According to r²SCAN, an ultrathin sheet of TiHf<sub>2</sub>S<sub>4</sub>Se<sub>2</sub> has an electron affinity of 5.46 eV.
At the HSE03 level, an ultrathin sheet of SnScSbTe<sub>4</sub> (remark: doubtful) shows an electron affinity of 5.00 eV.
According to PBE+D4, an ultrathin sheet of LiGaSSe (fixed InGaSSe cell) (remark: doubtful) has an electron affinity of 3.15 eV.
According to PBEsol, an ultrathin sheet of MnBiSbTe<sub>4</sub> has an electron affinity of 4.15 eV.
At the PBEsol level, a sheet of TiSn2Se6 (+3% uniaxial strain along a shortest lattice vector, other dimensions held) shows an electron affinity of 5.82 eV.
At the PBE level, an ultrathin sheet of BiBr<sub>3</sub> shows an electron affinity of 4.31 eV.
According to WC, an ultrathin sheet of CrBr<sub>3</sub> (+0.5% in-plane biaxial strain) has an electron affinity of 4.85 eV.
According to HSE06, an ultrathin sheet of MoWS<sub>4</sub> has an electron affinity of 3.83 eV.
According to PBEsol, an ultrathin sheet of ZnHgBr<sub>4</sub> (+3.6% in-plane biaxial strain) has an electron affinity of 4.83 eV.
According to LDA, an ultrathin sheet of BiCl<sub>3</sub> has an electron affinity of 4.60 eV.
At the PBE+D3 level, a sheet of Bi2SSeTe (+1.5% biaxial strain in its plane) (remark: doubtful) shows an electron affinity of 5.20 eV.
At the PBEsol level, an ultrathin sheet of SnS<sub>2</sub> (+3% in-plane biaxial strain) shows an electron affinity of 5.49 eV.
According to LDA, an ultrathin sheet of Sb<sub>2</sub>Ge<sub>3</sub>O<sub>9</sub> (+1.5% in-plane uniaxial strain perpendicular to the shortest lattice vector) has an electron affinity of 2.57 eV.
At the LDA level, an ultrathin sheet of HfPtSe<sub>4</sub> shows an electron affinity of 5.15 eV.
At the HSE06@PBE level, an ultrathin sheet of CdGeBr<sub>6</sub> shows an electron affinity of 5.16 eV.
At the HSEsol level, an ultrathin sheet of GeSb<sub>2</sub>Se<sub>2</sub>Te<sub>2</sub> (remark: doubtful) shows an electron affinity of 3.89 eV.
According to PBE, a sheet of GaS has an electron affinity of 4.07 eV.
At the PBE level, an ultrathin sheet of SnGeSe<sub>2</sub> (remark: doubtful) shows an electron affinity of 3.72 eV.
According to HSE06@PBE, an ultrathin sheet of Ga<sub>2</sub>SeS (remark: doubtful) has an electron affinity of 3.26 eV.
At the MS2 level, a sheet of Bi3SbTe6 (+0.8% biaxial strain in its plane) shows an electron affinity of 4.49 eV.
According to RPBE, an ultrathin sheet of Sn<sub>2</sub>SSe<sub>3</sub> (remark: doubtful) has an electron affinity of 5.18 eV.
According to PBE, an ultrathin sheet of Re<sub>3</sub>Te<sub>2</sub>Se<sub>2</sub>Br (+1.5% in-plane biaxial strain) has an electron affinity of 4.98 eV.
At the PBEsol level, a sheet of ZrSe2 (+2.4% uniaxial strain along a shortest lattice vector, other dimensions held) shows an electron affinity of 5.17 eV.
At the r²SCAN level, a 2D slab of Re1 S4 V1 (on the lattice of MoReS4) shows an electron affinity of 4.89 eV.
According to r2SCAN+SOC, an ultrathin sheet of Mo<sub>2</sub>Te<sub>3</sub>S (+1.2% in-plane biaxial strain) (remark: doubtful) has an electron affinity of 3.91 eV.
According to rev-vdW-DF2, an ultrathin sheet of GeSb<sub>2</sub>Se<sub>4</sub> (-0.75% in-plane biaxial strain) (remark: doubtful) has an electron affinity of 5.62 eV.
According to revPBE+D3, an ultrathin sheet of As<sub>2</sub>Se<sub>3</sub> has an electron affinity of 4.43 eV.
According to SCAN, an ultrathin sheet of TlI (+3% in-plane biaxial strain) has an electron affinity of 2.54 eV.
According to PBEsol+D3, an ultrathin sheet of CdI<sub>2</sub> has an electron affinity of 3.69 eV.
According to HSE06@PBE, a sheet of In3GaSe3S (+0.75% biaxial strain in its plane) has an electron affinity of 4.11 eV.
According to PBE+U, an ultrathin sheet of FeGaO<sub>2</sub>Br<sub>2</sub> (remark: doubtful) has an electron affinity of 4.77 eV.
At the PBE level, a sheet of HgCl2 shows an electron affinity of 5.29 eV.